Calculated properties

compound; space group; system; experiment; method; remark; calculated band gap [eV]
Ge1 O2; I41/amd; at the lattice parameters of TiO2; unstrained Ge1 O2 (amorphous): optical gap 5.63 eV; AM05; -; 1.41
Pt1 Se2 Te2 V1; Pm; -; -; HSE06; -; 0.00
Cd1 Cl2; -; 2D slab; -; HSE06@PBE; -; 5.29
Al3 Lu1 O6; R3; -; -; PBEsol; doubtful; 5.16
wurtzite AlAs; P63mc; on the lattice of GaAs; unstrained AlAs (phase not stated): band gap 2.24 eV (4 K); GW (G0W0 from PBE); -; 2.36
Ag1 Cs2 I6 Lu1; Fm-3m; +1.5% [110]/[001] shear strain; -; HSE06@PBE; -; 3.15
Cl1 N1 Pt2; P-4m2; ε_biax = -1.6% in the (001) plane; -; PBEsol; -; 0.00
ordered PbS0.375Se0.625; P2/m; -; -; LDA; -; 0.17
ordered Sn0.1Si0.4Ge0.5; Cm; under uniaxial strain of +4.5% in the [001] direction, other dimensions fixed; -; PBE; -; 0.00
Al4 As1 N3; P-43m; -; -; HSE06; -; 0.00
ZrSi2O6; C2; +2.4% uniaxial strain along [010]; -; PBE; -; 5.28
Br2 Nb1 Se2; C2/m; ε_biax = +1.2% in the (001) plane; -; HSE06@PBE; -; 1.21